Calculations on niobium titanium nitride (NbTi$_{4}$N$_{5}$) in I4/mmm with SevenNet-0 (machine-learned potential) yield a bulk modulus of 294 GPa.

With PET-OMat-S (machine-learned potential), we obtain for Ag$_{2}$Al$_{2}$STe$_{3}$ in Pc (P1 order with 42% unlike pairs) a bulk modulus of 43 GPa.

With PET-OMat-S (machine-learned potential), we obtain for MnFe$_{3}$Pt intermetallic in I4mm a bulk modulus of 125 GPa.

With PET-OMat-S (machine-learned potential), we obtain for Rb$_{3}$TaSeTe$_{3}$ in R3m a bulk modulus of 11 GPa.

Calculations on cubic pyrochlore Pb$_{2}$Ta$_{2}$O$_{7}$ with PBEsol yield a bulk modulus of 167 GPa.

Calculations on Al$_{2}$TeS$_{4}$ in C2/m with HSE06+D3 yield a bulk modulus of 15 GPa.

With GFN1-xTB (tight binding), we obtain for Rh8Au in I4/mmm a bulk modulus of 182 GPa.

With SevenNet-l3i5 (machine-learned potential), we obtain for Ca$_{2}$ScIn$_{9}$ intermetallic in I4/mmm a bulk modulus of 40 GPa.

Calculations on InAl$_{4}$P$_{4}$Sb in Imm2 with r2SCAN yield a bulk modulus of 78 GPa.

With PET-OMat-S (machine-learned potential), we obtain for HfTi$_{2}$Fe$_{3}$Ir$_{3}$Ga$_{3}$ in Imm2 a bulk modulus of 199 GPa.

With vdW-DF3-opt2, we obtain for AuS in P21/c a bulk modulus of 51 GPa.

Calculations on NbRuMo$_{4}$ intermetallic in Cmmm with HSE06 yield a bulk modulus of 273 GPa.

Calculations on Hf$_{2}$Ru$_{2}$SiGe$_{3}$ in Amm2 with PET-OMat-S (machine-learned potential) yield a bulk modulus of 153 GPa.

Calculations on Y$_{3}$AsO$_{6}$ in R$\bar{3}$ with PBEsol yield a bulk modulus of 148 GPa.

With r2SCAN, we obtain for CeCo₂Al₃ in P6/mmm (remark: doubtful) a bulk modulus of 105 GPa.

Calculations on YHfZr$_{6}$Cu$_{4}$ intermetallic in I4mm with MACE-MPA-0 (machine-learned potential) yield a bulk modulus of 99 GPa.

Calculations on potassium calcium tantalum oxide (K$_{2}$CaTa$_{2}$O$_{7}$) in I4/mmm with PBEsol yield a bulk modulus of 107 GPa.

With SevenNet-l3i5 (machine-learned potential), we obtain for PtNi in Pmmn a bulk modulus of 193 GPa.

Calculations on Ca$_{2}$Ag$_{2}$Ni$_{7}$Au intermetallic in Pm with MACE-MPA-0 (machine-learned potential) yield a bulk modulus of 101 GPa.

Calculations on Cs2CuRhF6 in Fm-3m with PBEsol yield a bulk modulus of 68 GPa.

Calculations on TaZr$_{4}$W$_{5}$ intermetallic in P4/mmm with PBEsol yield a bulk modulus of 188 GPa.

Calculations on Sr$_{2}$SeI$_{2}$ in R$\bar{3}$m (on the lattice of Sr2TeI2) with PBEsol+D3(BJ) yield a bulk modulus of 12 GPa.

Calculations on TaZnAl2 in I4/mmm with HSE12s yield a bulk modulus of 139 GPa.

With HSE06, we obtain for BaMgPH in P4/nmm a bulk modulus of 42 GPa.